Simulation summary

## bare TiN(100), reaction [C12H28NSi]* + Ru(EtCp)2 → EtCp* + [C12H28NSi]Ru(EtCp)* (Ru(EtCp)2 = bis(ethylcyclopentadienyl)ruthenium) at a full inhibitor layer of (dimethylamino)dimethyl(octyl)silane (bound by SiMe2(nOct)(NMe2) → SiC12H28N* + ½ H2; 1.1 per nm²), 1.78 nm² cell
optB88-vdW//r2SCAN+rVV10 results
remark: not checked against measurements; from a constrained structure, not a true saddle; its electronic state is in doubt
activation energy E_a referenced to the adsorbed state: 5.31 eV

## Si0.5Ge0.5(100) surface with each dimer's Si bearing OH and its Ge bearing H, on alternate sides of the dimer row, reaction MoO2Cl2 → MoO2Cl* + Cl* (opening one of the surface's Si-Ge bonds), 1.22 nm² periodic slab model
HSE06-D3(BJ)//r2SCAN+rVV10 results
remark: r2SCAN+rVV10 missed its lab check on barriers; a lower, reacted state exists; one random arrangement of the alloy; other bonds change too
activation energy E_a referenced to the adsorbed state: 0.88 eV

## amorphous MoO3 with 4.1 OH per nm² (a model of molybdenum's native oxide), carrying the product of O-H* + MoO2Br2 → O-MoO2Br* + HBr, reaction MoO2Br* + H2 → MoHO2* + HBr, 1.46 nm² cell
HSE06-D3(BJ)//r2SCAN+rVV10 results
remark: not checked against measurements; one patch of a glass that a learned potential made; the precursor's own reaction is doubtful
activation energy E_a referenced to the adsorbed state: 1.28 eV
transition-state energy referenced to the reactants at infinite separation: 1.19 eV
energy change of reaction from isolated reactants to adsorbed products: 0.91 eV
overall reaction energy, separated reactants to separated products: 1.27 eV
overall reaction energy, separated reactants to separated products (annealed surface): 1.13 eV
ΔE_des (gaseous product): 0.36 eV

## bare W(110), reaction C6H5* + H2 → C6H6 + H* at a full inhibitor layer of C6H6 (bound by C6H6 → C6H5* + ½ H2; 2.7 per nm²), 1.48 nm² cell
rev-vdW-DF2//r2SCAN+rVV10 results
remark: r2SCAN+rVV10 missed its lab check on layers' densities and losses; a lower path may exist; the saddle may be that of another motion
activation energy E_a referenced to the adsorbed state: 0.55 eV
transition-state energy referenced to the reactants at infinite separation: 0.47 eV
largest barrier from a minimum on the path itself: 1.02 eV

## a-Al2O3 with an OH site density of 7.2 sites/nm², reaction [C6H5FN]* + MoCl5 → Cl* + [C6H5FN]MoCl4 at a full inhibitor layer of FC6H4NH2 (bound by FC6H4NH2 + OH* → C6H5NF* + H2O; 3.6 per nm²), 1.11 nm² periodic slab model
r2SCAN+rVV10 results
remark: not checked against measurements; from a constrained structure, not a true saddle; one patch of a glass that a learned potential made; the adsorbed precursor is ionized, so this holds only at about one per cell; the constraint may raise the top; the slab has a lower form
activation energy E_a referenced to the adsorbed state: 1.63 eV

## clean Cu(111) surface, reaction Ir(MeCp)(chd) → Ir(MeCp)* + chd* (Ir(MeCp)(chd) = (1,3-cyclohexadiene)(methylcyclopentadienyl)iridium), 0.88 nm² periodic slab model
optB88-vdW//r2SCAN+rVV10 results
remark: r2SCAN+rVV10 missed its lab check on barriers
activation energy E_a referenced to the adsorbed state: 0.87 eV
transition-state energy referenced to the reactants at infinite separation: 0.05 eV

## bare a-HfO2, reaction Mo(CO)6 → Mo(CO)5* + CO, 1.19 nm² periodic slab model
ωB97M-V//r2SCAN+rVV10 results
remark: r2SCAN+rVV10 missed its lab check on barriers; one patch of a glass that a learned potential made
activation energy E_a referenced to the adsorbed state: 1.02 eV
transition-state energy referenced to the reactants at infinite separation: -0.19 eV

## (101)-oriented α-cristobalite SiO2 with surface Si–H species at an areal density of 4.9 nm⁻², reaction Ru(PhEt)(Et-chd) → Ru(PhEt)* + Et-chd (with further changes of bonds; Ru(PhEt)(Et-chd) = (1-ethyl-1,4-cyclohexadiene)(ethylbenzene)ruthenium), 1.63 nm² periodic slab model
r2SCAN+rVV10 results
remark: this method missed its lab check on barriers; a lower path may exist; from a constrained structure, not a true saddle
activation energy E_a referenced to the adsorbed state: 1.49 eV
transition-state energy referenced to the reactants at infinite separation: 0.86 eV

## bare cubic TaN(100), distorted, reaction C2H3O2* → CH3* + CO2 at a full inhibitor layer of acetic acid (bound by AcOH → C2H3O2* + ½ H2; 5.2 per nm²), 1.54 nm² cell
rev-vdW-DF2//r2SCAN+rVV10 results
remark: r2SCAN+rVV10 missed its lab check on layers' densities and losses; a higher saddle may lie on the way; the ideal slab's distortion is peculiar to this cell
ΔE‡: 2.70 eV

## amorphous Ta2O5 with 4.7 OH per nm², carrying the product of O-H* + Ru(EtCp)(dmpd) → O-Ru(EtCp)* + Hdmpd, reaction Ru(EtCp)* + H2 → RuH(EtCp)* + H* (with that H on an atom that held the fragment), 1.27 nm² cell
ωB97M-V//r2SCAN+rVV10 results
remark: not checked against measurements; a bond of the adsorbed molecule is much longer than in the gas; one patch of a glass that a learned potential made; the precursor's own reaction is doubtful; the slab has a lower form
activation energy E_a referenced to the adsorbed state: 1.32 eV

## clean Ru(0001) surface, reaction C8H18O3P* + H2O → OctPO3H2 + OH* at a full inhibitor layer of octylphosphonic acid (bound by OctPO3H2 → PC8H18O3* + ½ H2; 5.7 per nm²), 1.57 nm² periodic slab model
r2SCAN+rVV10 results
remark: this method missed its lab check on layers' densities and losses; a higher saddle may lie on the way; includes a rearrangement of the surface; other bonds change too
activation energy E_a referenced to the adsorbed state: 3.56 eV

## disordered RuO2 layer on Ru(0001), with 3.8 OH per nm² (a model of ruthenium's native oxide), carrying the product of O-H* + MoO2Br2 → O-MoO2Br* + HBr, reaction MoO2Br* + H2 → MoHO2* + HBr, 1.57 nm² cell
RPBE//r2SCAN+rVV10 results
remark: not checked against measurements; its electronic state is in doubt; one patch of a glass that a learned potential made
activation energy E_a referenced to the adsorbed state: 1.29 eV
transition-state energy referenced to the reactants at infinite separation: 1.30 eV
energy change of reaction from isolated reactants to adsorbed products: 1.11 eV
overall reaction energy, separated reactants to separated products: 1.08 eV
ΔE_des (gaseous product): -0.03 eV

## (0001) surface of β-Si3N4 bearing 6.0 Si-H bonds and 6.0 NH groups per square nanometer, reaction Si-H* + Ru(dmbd)(CO)3 → Si-Ru(CO)3(dmbd·H)* (Ru(dmbd)(CO)3 = tricarbonyl(2,3-dimethylbutadiene)ruthenium), 1.50 nm² periodic slab model
ωB97M-V//r2SCAN+rVV10 results
remark: r2SCAN+rVV10 missed its lab check on barriers
activation energy E_a referenced to the adsorbed state: 2.02 eV
transition-state energy referenced to the reactants at infinite separation: 1.31 eV

## (OH + H)/Si(100)-(2×1) (1 OH and 1 H per dimer, all OH on the same side of the row), reaction Si-H* + Hf(NEtMe)4 → Si-Hf(NEtMe)3* + HNEtMe (Hf(NEtMe)4 = tetrakis(ethylmethylamido)hafnium), 1.18 nm² periodic slab model
ωB97M-V//r2SCAN+rVV10 results
remark: r2SCAN+rVV10 missed its lab check on barriers; crowded by its periodic images
activation energy E_a referenced to the adsorbed state: 1.24 eV
transition-state energy referenced to the reactants at infinite separation: -0.10 eV

## a-InGaZnO4 with an OH site density of 6.9 sites/nm², reaction Ru(dmbd)(CO)3 → Ru(dmbd)(CO)2* + CO (Ru(dmbd)(CO)3 = tricarbonyl(2,3-dimethylbutadiene)ruthenium), 1.16 nm² periodic slab model
r2SCAN+rVV10 results
remark: this method missed its lab check on barriers; one patch of a glass that a learned potential made; the slab has a lower form
activation energy E_a referenced to the adsorbed state: 1.48 eV
transition-state energy referenced to the reactants at infinite separation: 0.56 eV

## wurtzite CoO(0001) with 5.7 bridging OH per nm² (a model of cobalt's native oxide), reaction O-H* + RuCpEt(CO)2 → O-RuEt(CO)2* + CpH (RuCpEt(CO)2 = dicarbonyl(cyclopentadienyl)(ethyl)ruthenium), 1.40 nm² cell
r2SCAN+rVV10 results
remark: this method missed its lab check on barriers
activation energy E_a referenced to the adsorbed state: 1.23 eV
transition-state energy referenced to the reactants at infinite separation: 0.35 eV

## H-passivated 4H-SiC(0001) with one H atom per top-layer Si, reaction Si-H* + Ru(dmbd)(CO)3 → Si-Ru(CO)3(dmbd·H)* (Ru(dmbd)(CO)3 = tricarbonyl(2,3-dimethylbutadiene)ruthenium), 0.98 nm² periodic slab model
HSE06-D3(BJ)//r2SCAN+rVV10 results
remark: r2SCAN+rVV10 missed its lab check on barriers; on the hexagonally stacked one of this polytype's two terraces
activation energy E_a referenced to the adsorbed state: 2.13 eV
transition-state energy referenced to the reactants at infinite separation: 1.55 eV

## clean Co(0001) surface, reaction [C2H3O2]* + CoCp2 → C5H5* + [C2H3O2]Co(C5H5)* (CoCp2 = bis(cyclopentadienyl)cobalt) at a full inhibitor layer of acetic acid (bound by AcOH → C2H3O2* + ½ H2; 6.8 per nm²), 1.47 nm² periodic slab model
optB88-vdW//r2SCAN+rVV10 results
remark: not checked against measurements; a structure isn't fully relaxed; from a constrained structure, not a true saddle; its electronic state is in doubt
activation energy E_a referenced to the adsorbed state: 3.76 eV

## amorphous WO3 with 4.1 OH per nm² (a model of tungsten's native oxide), carrying the product of O-H* + Mo(MeCp)(CO)2(NO) → O-Mo(CO)2(NO)* + MeCpH, reaction Mo(CO)2(NO)* + H2 → Mo(CO)(NO)(H2)* + CO, 1.46 nm² periodic slab model
r2SCAN+rVV10 results
remark: not checked against measurements; an approximate top, which may be no true saddle; includes a rearrangement of the surface; one patch of a glass that a learned potential made; the precursor's own reaction is doubtful
activation energy E_a referenced to the adsorbed state: 1.51 eV

## hydroxylated (0001) surface of hexagonal La2O3 with 10.0 OH groups per nm², reaction C4H9S* + H* → BuSH at a full inhibitor layer of butanethiol (bound by BuSH + OH* → C4H9S* + H2O; 5.8 per nm²), 1.20 nm² periodic slab model
ωB97M-V//r2SCAN+rVV10 results
remark: r2SCAN+rVV10 missed its lab check on layers' densities and losses; the slab has a lower form; the surface has many forms, and lower ones may exist
ΔE‡: 0.99 eV
ΔE_rxn to the adsorbed products: 0.80 eV
energy change of reaction, with the gaseous product released from the surface: 1.87 eV
ΔE_des (gaseous product): 1.07 eV

## Ge(100)-(2×1), with one H on each dimer atom, reaction Ge-H* + Si2H6 → Ge-SiH3* + SiH4, 1.28 nm² cell
r2SCAN+rVV10 results
remark: this method missed its lab check on barriers; other bonds change too
activation energy E_a referenced to the adsorbed state: 2.05 eV
transition-state energy referenced to the reactants at infinite separation: 1.68 eV

## clean Mo(110) surface, reaction C2H5O* → C2H4O + H* at a full inhibitor layer of ethanol (bound by EtOH → C2H5O* + ½ H2; 5.9 per nm²), 1.54 nm² periodic slab model
RPBE//r2SCAN+rVV10 results
remark: r2SCAN+rVV10 missed its lab check on layers' densities and losses; the initial surface has a lower form
ΔE‡: 0.66 eV
ΔE_rxn to the adsorbed products: -0.02 eV
energy change of reaction, with the gaseous product released from the surface: -0.13 eV

## clean TiC(100) surface, reaction Hf(NEtMe)4 → Hf(NEtMe)3* + NEtMe* (Hf(NEtMe)4 = tetrakis(ethylmethylamido)hafnium), 1.21 nm² periodic slab model
rev-vdW-DF2//r2SCAN+rVV10 results
remark: r2SCAN+rVV10 missed its lab check on barriers; a higher saddle may lie on the way; crowded by its periodic images
activation energy E_a referenced to the adsorbed state: 0.92 eV
transition-state energy referenced to the reactants at infinite separation: -1.19 eV